the reaction SiHF3* → SiHF2* + F* on Si-terminated tetragonal MoSi2(112) | rev-vdW-DF2 | fluorine-silicon distance in the activated complex (bond being broken) 1.78 Å | modulus of the imaginary harmonic frequency of the transition structure on a rigid slab 126 cm^-1 | net Bader charge of the adsorbate at the transition state -0.38 e | ΔE_ZPE‡ for the forward reaction -0.04 eV
breakup of surface-bound SiCl3F into surface-bound SiCl3 and F fragments on (021)-oriented, Si-terminated C49 TiSi2 (crystal axes chosen so that a < c < b) | rev-vdW-DF2 (remark: DFT didn't follow the whole path) | fluorine-silicon distance in the activated complex (bond being broken) 1.66 Å | modulus of the imaginary harmonic frequency of the transition structure on a rigid slab 84 cm^-1 | net Bader charge of the adsorbate at the transition state -0.32 e | ΔE_ZPE‡ for the forward reaction -0.03 eV
SiF(ads) + H(ads) → HF(ads) + Si(ads) on Si-terminated Mo5Si3(110) | rev-vdW-DF2 | fluorine-silicon distance in the activated complex (bond being broken) 1.97 Å | d_TS(F-H), forming bond 1.18 Å | modulus of the imaginary harmonic frequency of the transition structure on a rigid slab 983 cm^-1 | net Bader charge of the adsorbate at the transition state -0.10 e | ΔE_ZPE‡ for the forward reaction -0.11 eV
elementary step SiClF* → SiCl* + F* on the Si-terminated (011) surface of IrSi (axes b < a < c) | rev-vdW-DF2 | fluorine-silicon distance in the activated complex (bond being broken) 2.20 Å | modulus of the imaginary harmonic frequency of the transition structure on a rigid slab 106 cm^-1 | net Bader charge of the adsorbate at the transition state 0.17 e | ΔE_ZPE‡ for the forward reaction -0.03 eV
SiH2F* → SiH2* + F* on the Si-terminated Mo3Si(110) surface | rev-vdW-DF2 | fluorine-silicon distance in the activated complex (bond being broken) 2.01 Å | modulus of the imaginary harmonic frequency of the transition structure on a rigid slab 121 cm^-1 | net Bader charge of the adsorbate at the transition state -0.73 e | ΔE_ZPE‡ for the forward reaction -0.03 eV
reaction SiHF(a) → SiH(a) + F(a) on RhSi(011) in the MnP structure with Si termination (axes b < a < c) | rev-vdW-DF2 | fluorine-silicon distance in the activated complex (bond being broken) 2.42 Å | modulus of the imaginary harmonic frequency of the transition structure on a rigid slab 51 cm^-1 | net Bader charge of the adsorbate at the transition state -0.03 e | ΔE_ZPE‡ for the forward reaction -0.04 eV
SiClF* → SiCl* + F* on the Si-terminated CoSi2(111) surface | rev-vdW-DF2 | fluorine-silicon distance in the activated complex (bond being broken) 2.37 Å | modulus of the imaginary harmonic frequency of the transition structure on a rigid slab 128 cm^-1 | net Bader charge of the adsorbate at the transition state -0.51 e | ΔE_ZPE‡ for the forward reaction -0.03 eV
decomposition of surface-bound SiHF2 to surface-bound SiHF and fluorine adatom on Mo(110) | rev-vdW-DF2 | fluorine-silicon distance in the activated complex (bond being broken) 2.35 Å | modulus of the imaginary harmonic frequency of the transition structure on a rigid slab 141 cm^-1 | net Bader charge of the adsorbate at the transition state -0.92 e | ΔE_ZPE‡ for the forward reaction -0.04 eV